Calculated properties

GGA-PBEsol run on CsRbTlSb (space group Imm2), (100) surface, 4.6 Å film finished: surface energy per unit area = 0.25 J/m2
mBEEF run on Y2RhNiAl (space group Imm2), (100) surface, 6.2 Å film (remark: doubtful: it includes the strain energy of another functional's geometry) finished: surface energy per unit area = 1.38 J/m2
GGA-PBEsol run on NbW3Mo(010) slab (space group Fmm2, #42), 9.0 Å film finished: surface energy per unit area = 3.28 J/m2
BLYP run on MgCd2ZnS4 (space group R3m), (11-20) surface, 10.0 Å film (remark: doubtful: it includes the strain energy of another functional's geometry) finished: surface energy per unit area = 0.29 J/m2
PET-OMat-S (machine-learned potential) run on ordered Ga0.6Al0.4P0.4Sb0.6(11-20) slab (space group R3m, #160), 8.3 Å film finished: surface energy per unit area = 0.45 J/m2
TM run on Pt(311) slab (space group Fm-3m, #225), 9.5 Å film finished: surface energy per unit area = 2.47 J/m2 [observed: Pt (Fm-3m): mean surface energy 2.28 J/m² (at the melting point)]
r²SCAN+SOC run on Sr2HgGe(110) slab (space group Fm-3m, #225), 10.9 Å film finished: surface energy per unit area = 0.61 J/m2
r²SCAN+SOC run on Pd2Au8Ag(110) slab (space group C2/m, #12), 7.8 Å film (remark: doubtful: it includes the strain energy of another functional's geometry) finished: surface energy per unit area = 1.31 J/m2